First-principles data

gamma-Ni<sub>2</sub>SiO<sub>4</sub>, temperature: 300 / Boltzmann equation in PET-OMat, on a structure that the potential relaxed and DFT didn't (remark: without scattering by spins) / κ<sub>ph</sub>,b (300 K, MLIP + BTE): 24.67 W/(m·K) / lattice thermal conductivity along [001] at room temperature obtained by solving the BTE with MLIP force constants: 24.67 W/(m·K)